## NbN on nitride planes Al·Al·Al·Al·Ga·Al·Al·Al·Ga·Al·Al on GaN at +0% strain, In in channel plane 4
LDA results
remark: planes in order from the GaN
sheet concentration N_s: 23.1 10¹²/cm²
averaged barrier height φ_avg: 1.56 eV
smallest buckling of any nitride plane: 0.54 Å
depth of the channel electron gas: 7.46 Å
energy spacing of the quantised sub-bands: 1.01 eV